First-principles data

Crystal & Space group & Theory & Rms displacement along one axis at 298 K (Sr) [Å] & Rms displacement along one axis at 298 K (Bi) [Å] & Rms displacement along one axis at 298 K (O) [Å] & Rms displacement along one axis at 298 K (Te) [Å] \\
\hline
Sr2Bi2O2Te3 & C2/m & r²SCAN+rVV10 & 0.108 & 0.105 & 0.106 & 0.118 \\